Compound; Space group; Theory; Shear elastic modulus [GPa]; Elastic modulus (E) [GPa]
yttrium scandium oxide (Y7ScO12); C2/c; DFT (r2SCAN); 67; 176
ordered SiTe0.5Se0.5; R-3m; DFT (r2SCAN); 48; 112
Ca2Pd2Bi; Immm; DFT (r2SCAN); 21; 57
As3CuGe2; Cc; DFT (PBEsol); 37; 95
Sr-Er-Zn compound SrErZn4; P6/mmm; DFT (r2SCAN); 30; 76
Sc-Ni-Al compound Sc3Ni2Al4; P-6; DFT (r2SCAN); 60; 152
lithium titanium oxide (LiTi3O6); C2/m; DFT (r2SCAN); 84; 211
AlNdO3 perovskite; R-3c; DFT (r2SCAN); 128; 318
InSiTe3; R-3; r2SCAN+rVV10; 15; 39
half-Heusler MgPdSb; F-43m; DFT (r2SCAN); 34; 90
silver iron molybdenum oxide (AgFeMo2O8); P2/c; r2SCAN+U; 39; 105
CMn5Si; Cmcm; DFT (r2SCAN); 97; 235
KSr(CO3)F; P-6m2; DFT (r2SCAN); 24; 62
Fe3Pd4; I4/mmm; DFT (r2SCAN); 68; 181
Ni-Al compound Ni5Al6; P-3m1; DFT (r2SCAN); 80; 205
C4KN4Tl; I41/a; DFT (r2SCAN); 4; 11
chromium titanium tantalum oxide (CrTiTaO6); P42nm; r2SCAN+U; 114; 295
Sb3Te2; P-3m1; r2SCAN+rVV10; 23; 57
manganese hydride (Mn4H7); P21/m; r2SCAN+rVV10; 44; 110
BiGe2In; I-42d; r2SCAN+rVV10; 23; 60
LaEuAlO4; I4mm; DFT (r2SCAN); 90; 230
silver zinc fluoride (AgZn2F5); C2/m; DFT (r2SCAN); 18; 49
SrSn3Se4; Pm-3m; r2SCAN+rVV10; 29; 73
thallium chromium telluride (Tl2Cr3Te6); C2/m; DFT (r2SCAN); 15; 39